Computed values

GGA-PBEsol predicts that Al5In3P2As2Sb4 [Cm] (-0.8% biaxial strain in the (010) plane) has a distance from indium to the furthest atom in its first coordination sphere of 2.764 Å and a relative change in the (010) interplanar spacing of 0.584 %.
GGA-PBEsol predicts that orthorhombic ordered InSe0.125S0.5Te0.375 [Cmm2] (+1.5% [001] uniaxial strain) has a distance from indium to the furthest atom in its first coordination sphere of 4.269 Å and a ⟨ε⊥⟩ of -0.257 %.
r²SCAN predicts that monoclinic ordered In0.625Ga0.375P0.375Sb0.625 [Pm] (+2.4% (100) biaxial strain) has a distance from indium to the furthest atom in its first coordination sphere of 2.847 Å and a relative change in the (100) interplanar spacing of -2.064 %.
GGA-PBEsol gives Au10InBi [C2] (-0.5% biaxial strain in the (100) plane) a distance from indium to the furthest atom in its first coordination sphere of 2.977 Å and a relative change in the (100) interplanar spacing of 0.585 %.
GGA-PBE gives YSc2InN4 [P2/m] (-1% uniaxial strain along [001]) a distance from indium to the furthest atom in its first coordination sphere of 2.399 Å and a ⟨ε⊥⟩ of 0.221 %.
r²SCAN predicts that orthorhombic In2O3 [Pbcn] (+0.5% (001) biaxial strain) has a distance from indium to the furthest atom in its first coordination sphere of 2.314 Å and a relative change in the (001) interplanar spacing of -0.441 %.
GGA-PBE predicts that orthorhombic In2GaNAs2 [Imm2] (+2.4% (010) biaxial strain) has a distance from indium to the furthest atom in its first coordination sphere of 2.207 Å and a relative change in the (010) interplanar spacing of -1.324 %.
GGA-PBEsol gives monoclinic In2Ga3AlP6 [Cm] (+1.5% [010] uniaxial strain) a distance from indium to the furthest atom in its first coordination sphere of 2.543 Å and a ⟨ε⊥⟩ of -0.366 %.
GGA-PBEsol gives monoclinic ordered In0.5Ga1.5O3 [Cm] (at p = 6 GPa) a distance from indium to the furthest atom in its first coordination sphere of 2.358 Å and a volumetric strain of -9.427 %.
GGA-PBEsol predicts that monoclinic In3Al3PAs5 [Cm] (-1.5% [001] uniaxial strain) has a distance from indium to the furthest atom in its first coordination sphere of 2.637 Å and a ⟨ε⊥⟩ of 0.410 %.
GGA-PBEsol predicts that InGaAl4N6 [Cm] (-1.6% biaxial strain in the (100) plane) has a distance from indium to the furthest atom in its first coordination sphere of 2.112 Å and a relative change in the (100) interplanar spacing of 1.276 %.
GGA-PBEsol predicts that rhombohedral Au4InBi [R3] (remark: doubtful) has a distance from indium to the furthest atom in its first coordination sphere of 3.547 Å.
GGA-PBEsol predicts that InCl [Cmcm] has a distance from indium to the furthest atom in its first coordination sphere of 3.361 Å.
GGA-PBE predicts that orthorhombic Sr2Cu3InO7 [Pmmm] (+1% [001] uniaxial strain) has a distance from indium to the furthest atom in its first coordination sphere of 2.360 Å and a ⟨ε⊥⟩ of -0.203 %.
GGA-PBE gives monoclinic Sc2InN3 [C2/m] (+2.4% (001) biaxial strain) a distance from indium to the furthest atom in its first coordination sphere of 2.401 Å and a relative change in the (001) interplanar spacing of -1.706 %.
LDA predicts that monoclinic ordered CuIn0.5Ga0.5O2 [P2/m] (-3% [100] uniaxial strain) has a distance from indium to the furthest atom in its first coordination sphere of 2.132 Å and a ⟨ε⊥⟩ of 0.827 %.
r²SCAN predicts that monoclinic ScCu2InO4 [C2/m] (+1.5% [001] uniaxial strain) has a distance from indium to the furthest atom in its first coordination sphere of 2.214 Å and a ⟨ε⊥⟩ of -0.360 %.
GGA-PBEsol gives orthorhombic ordered InP0.875As0.125 [Fmm2] (+2% (001) biaxial strain) a distance from indium to the furthest atom in its first coordination sphere of 2.636 Å and a relative change in the (001) interplanar spacing of -2.270 %.
r²SCAN gives orthorhombic In6P5As [C222] a distance from indium to the furthest atom in its first coordination sphere of 2.622 Å.
GGA-PBE gives InGaN2 [Pmc21] (-0.5% uniaxial strain along [001]) a distance from indium to the furthest atom in its first coordination sphere of 2.186 Å.
GGA-PBE gives orthorhombic LaInO3 (+1% (001) biaxial strain) a distance from indium to the furthest atom in its first coordination sphere of 2.237 Å and a relative change in the (001) interplanar spacing of -0.961 %.
GGA-PBEsol gives CuIn2 [Amm2] (at 1.5 GPa) a distance from indium to the furthest atom in its first coordination sphere of 3.281 Å and a volumetric strain of -2.489 %.
GGA-PBEsol predicts that orthorhombic InB2N3 [Cmc21] (-0.75% (100) biaxial strain) has a distance from indium to the furthest atom in its first coordination sphere of 2.305 Å and a relative change in the (100) interplanar spacing of 0.303 %.
GGA-PBEsol gives orthorhombic LiInSe2 (-3% (010) biaxial strain) a distance from indium to the furthest atom in its first coordination sphere of 2.583 Å and a relative change in the (010) interplanar spacing of 3.592 %.
GGA-PBE predicts that monoclinic In2AlPSb2 [C2/m] (at p = 4 GPa) has a distance from indium to the furthest atom in its first coordination sphere of 3.095 Å and a volumetric strain of -9.809 %.
GGA-PBEsol predicts that orthorhombic In2PbP2 [Cmcm] has a distance from indium to the furthest atom in its first coordination sphere of 3.225 Å.
r²SCAN predicts that monoclinic ordered In0.875Al0.125P0.875As0.125 [Pm] (+1% (001) biaxial strain) has a distance from indium to the furthest atom in its first coordination sphere of 2.631 Å and a relative change in the (001) interplanar spacing of -0.557 %.
GGA-PBEsol gives orthorhombic ordered In0.5Al0.5As0.25Sb0.75 [Pmm2] (-1.6% (100) biaxial strain) a distance from indium to the furthest atom in its first coordination sphere of 2.781 Å and a relative change in the (100) interplanar spacing of 1.194 %.
GGA-PBE predicts that monoclinic In2Sn5 [C2/m] (+1% [100] uniaxial strain) has a distance from indium to the furthest atom in its first coordination sphere of 3.935 Å.
GGA-PBE gives orthorhombic In2GaAl4P7 [Imm2] (+1% (001) biaxial strain) a distance from indium to the furthest atom in its first coordination sphere of 2.573 Å and a relative change in the (001) interplanar spacing of -0.982 %.